Computed values

In$_2$PtYb (Cmcm) / DFT (r2SCAN) / reflectance trough wavelength: 570 nm / reflectivity at the dip wavelength: 49 %